| crystal | space group | system | functional | remark | S at carrier concentration 1e+18 cm⁻³ and T = 300 K [μV K⁻¹] | S at carrier concentration 1e+19 cm⁻³ and T = 300 K [μV K⁻¹] | S at carrier concentration 1e+20 cm⁻³ and T = 300 K [μV K⁻¹] | S at carrier concentration 1e+21 cm⁻³ and T = 300 K [μV K⁻¹] |
|---|---|---|---|---|---|---|---|---|
| orthorhombic BaCuScSe<sub>2</sub>Te | #63 | conduction electrons | r2SCAN + SOC | The undoped crystal's own electrons and holes change the coefficient by 10 μV/K or more up to 10¹⁸ per cm³ at 600 K and up to 10¹⁹ at 900 K, and the second set's often at heavier doping and lower temperature too. Those values, of which some even have their sign reversed, hang on the gap, and on giving electrons and holes the same relaxation time. r2SCAN usually makes a gap too narrow. HSE06 gives these bands a gap of 0.93 eV | -485 | -289 | -117 | -32 |